[WC] thallous molybdate [C2, no. 5], W-on-Mo substitution, 1 of 4 replaced (remark: doubtful: it includes the strain energy of another functional's geometry): substitution energy = -0.56 eV
[r2SCAN+D3(BJ)] KV3O8 [P21/m], Li substituting for K, 1 in 4: substitution energy = 0.88 eV
[r2SCAN+rVV10] BaH₅O₃Cl [P4/nmm, no. 129], Lu-on-Ba substitution, 1 of 4 replaced: substitution energy = 3.52 eV
[HSE06] Zr₅Ga₃O [P6₃/mcm, no. 193], Sn-on-Zr substitution (17-fold site), 1 of 20 replaced (remark: doubtful: it includes the strain energy of another functional's geometry): substitution energy = 1.88 eV
[PET-OMat-S (machine-learned potential)] Ir2RhGa4 [I4/mmm], Ru substituting for Rh, 1 in 4: substitution energy = 0.51 eV
[LDA+SOC] UNi₄Zn [F4̄3m, no. 216], Mg-on-Zn substitution, 1 of 4 replaced (remark: doubtful: it includes the strain energy of another functional's geometry): substitution energy = 0.17 eV
[r2SCAN+D3(BJ)] 1T-vanadium(IV) selenide, Nb-on-vanadium substitution, 1 of 9 replaced: substitution energy = -0.45 eV
[r2SCAN] pyrochlore-type indium pyrosilicate, Re-on-In substitution, 1 of 8 replaced: substitution energy = 3.56 eV
[PBEsol] Sc₂NbSi₂ [P4/mbm, no. 127], Hf-on-Sc substitution, 1 of 12 replaced: substitution energy = -0.37 eV
[r2SCAN] Cr4BiSe8 [R-3m], Al substituting for Cr (site 1 of 2), 1 in 8: substitution energy = -0.28 eV
[PET-OMat-S (machine-learned potential)] D019 Mg₃Y, Al-on-Mg substitution, 1 of 18 replaced: substitution energy = -0.47 eV
[r2SCAN] Hf₃Rh₂In₃ [P31m, no. 157], Sn-on-In substitution, 1 of 18 replaced: substitution energy = -0.07 eV
[r2SCAN] cubic palladium diselenide, Ti-on-Pd substitution, 1 of 8 replaced: substitution energy = -1.78 eV
[PBEsol] YRuSi [P4/nmm, no. 129], Pd-on-Ru substitution, 1 of 8 replaced: substitution energy = -0.46 eV
[r2SCAN+D3(BJ)] Ag₂HgGeTe₄ [I4̄, no. 82], Tl-on-Hg substitution, 1 of 4 replaced: substitution energy = 0.49 eV
[HSE06] Nb4W2C5 [C2], N substituting for C (site 4 of 5), 1 in 15 (remark: doubtful: it includes the strain energy of another functional's geometry): substitution energy = -0.07 eV
[r2SCAN+D3(BJ)] rock-salt cadmium(II) selenide, S-on-Se substitution, 1 of 27 replaced: substitution energy = -0.22 eV
[r2SCAN+rVV10] calcium monoaluminate [P2₁/m, no. 11], H-on-O substitution (site 3 of 4), 1 of 16 replaced (remark: doubtful: it includes the strain energy of another functional's geometry): substitution energy = 7.75 eV
[MS-PBEl] TaMoCo3Al7 [P1], Si substituting for Al (next to 10 Al, 1 Mo and 1 Ta), 1 in 21 (remark: doubtful: it includes the strain energy of another functional's geometry): substitution energy = 0.18 eV
[HSE06] BaPdSiGe₂ [I4mm, no. 107], Sn-on-Ge substitution, 1 of 10 replaced (remark: doubtful: it includes the strain energy of another functional's geometry): substitution energy = 0.06 eV
[HSE06] SnSb₃ [Pmm2, no. 25], As-on-Sb substitution (next to 2 Sb and 4 Sn), 1 of 24 replaced (remark: doubtful: it includes the strain energy of another functional's geometry): substitution energy = -0.10 eV
[r2SCAN+SOC] Mg₃Si₂ [P4/mbm, no. 127], Al-on-Si substitution, 1 of 16 replaced (remark: doubtful: it includes the strain energy of another functional's geometry): substitution energy = 0.42 eV
[r2SCAN+rVV10] nickel tantalate [P4₂/mnm, no. 136], Sc-on-Ta substitution, 1 of 8 replaced: substitution energy = 2.08 eV
[vdW-DF2] NaCl-type strontium monoxide, Ta-on-Sr substitution, 1 of 16 replaced (remark: doubtful: the cell isn't fully relaxed): substitution energy = 5.46 eV
[MS0] Tl₂InBiBr₆ [R3, no. 146], Te-on-Br substitution (site 2 of 2), 1 of 18 replaced (remark: doubtful: it includes the strain energy of another functional's geometry): substitution energy = 1.72 eV
[r2SCAN] Ca4Sn2N [I41/amd], P substituting for N, 1 in 4: substitution energy = 0.72 eV
[PET-OMAD-S (machine-learned potential)] In₄Al₃P₆Sb [P1, no. 1], Se-on-P substitution (site 1 of 6), 1 of 12 replaced: substitution energy = -0.33 eV
[MACE-MPA-0 (machine-learned potential)] ZrTiZnGa [I-4m2], Sc substituting for Zr, 1 in 8: substitution energy = -0.04 eV
[PET-OMAD-S (machine-learned potential)] TiCoSn [Pnma, no. 62], Pb-on-Sn substitution, 1 of 8 replaced: substitution energy = 0.87 eV
[r2SCAN] ordered Hg₀.₂₅Zn₀.₇₅Te [Pmn2₁, no. 31], Bi-on-Hg substitution, 1 of 4 replaced: substitution energy = 1.61 eV
[r2SCAN] β-MoB2 [R-3m], Se substituting for B (site 1 of 2), 1 in 16: substitution energy = 3.43 eV
[HSE06] Ca2MgAg4Al3 [P-4m2], Ga substituting for Mg, 1 in 4 (remark: doubtful): substitution energy = 0.03 eV